Simulation summary

(100)-oriented Sr₂HfSnO₆ surface (I4/m, tetragonal), 5.7 Å thick layer
functional: PBEsol
electron affinity: 2.49 eV

BaMgF4 (Cmcm), (010) surface, 7.2 Å film
functional: PBEsol
electron affinity: 1.59 eV